formula; system; functional; remark; intrinsic-atomic-orbital (IAO) charge of C (ground state) [e]
SiO₂/4H-SiC (polar faces); "added C atom (bonded to 4 C at 1.66 to 1.67 Å; 6.4 Å into the 4H-SiC from the interface at the C face (000-1) of 4H-SiC) at C on Si's site (charge 0; 6.4 Å into the 4H-SiC from the interface at the C face (000-1) of 4H-SiC) in a stack"; HSE; one small model of the interface; 0.10